Simulation summary

r2SCAN+rVV10 gives Cl2 Fr5 Nb1 S4 in Amm2 a niobium 4d occupation number per atom of 3.8, a sulfur 3p occupation number per atom of 4.9, a S 3p-band center vs. VBM (occupied states) of -1.13 eV, a chlorine 3p occupation number per atom of 5.8 and a Cl 3p-band center vs. VBM (occupied states) of -1.77 eV.
r2SCAN meta-GGA gives Bi1 F6 Na1 Rb1 in P-31c a fluorine 2p occupation number per atom of 5.6 and a F 2p-band center vs. VBM (occupied states) of -3.26 eV.
r2SCAN+rVV10 gives Pa1 S12 Tl4 U3 in Im-3m a uranium 6d occupation number per atom of 2.7, a uranium 5f occupation number per atom of 2.9, a U 5f-band center vs. VBM (occupied states) of -1.06 eV, a sulfur 3p occupation number per atom of 4.4 and a S 3p-band center vs. VBM (occupied states) of -2.05 eV.
r2SCAN meta-GGA predicts that As1 Au5 Ba6 in Immm has a barium 5p occupation number per atom of 6.0, a Ba 5p-band center vs. EF (occupied states) of -14.29 eV, a gold 5d occupation number per atom of 9.9, an Au 5d-band center vs. EF (occupied states) of -4.52 eV, an arsenic 4s occupation number per atom of 1.8 and an As 4s-band center vs. EF (occupied states) of -9.88 eV.
r2SCAN+rVV10 gives C10H8I2N2Zn in C2/c a nitrogen 2p occupation number per atom of 3.7, a N 2p-band center vs. VBM (occupied states) of -4.94 eV, a hydrogen 1s occupation number per atom of 0.7, a H 1s-band center vs. VBM (occupied states) of -6.14 eV, a zinc 3d occupation number per atom of 10 and a Zn 3d-band center vs. VBM (occupied states) of -5.40 eV.
r2SCAN meta-GGA gives Au4 Ge3 Sr2 Zn1 in P-4m2 a germanium 4p occupation number per atom of 3.4 and a Ge 4p-band center vs. EF (occupied states) of -3.18 eV.
r2SCAN+U predicts that ZrVO4 in Cmmm has a zirconium 4d occupation number per atom of 1.7, a Zr 4d-band center vs. VBM (occupied states) of -4.37 eV, a vanadium 3d occupation number per atom of 2.9, a V 3d-band center vs. VBM (occupied states) of -3.19 eV, an oxygen 2p occupation number per atom of 4.9 and an O 2p-band center vs. VBM (occupied states) of -3.32 eV.
r2SCAN+rVV10 gives Sr3As2O in Pbam an arsenic 4s occupation number per atom of 1.7, an As 4s-band center vs. VBM (occupied states) of -10.16 eV, an arsenic 4p occupation number per atom of 4.5, an As 4p-band center vs. VBM (occupied states) of -2.06 eV, an oxygen 2p occupation number per atom of 5.4 and an O 2p-band center vs. VBM (occupied states) of -2.60 eV.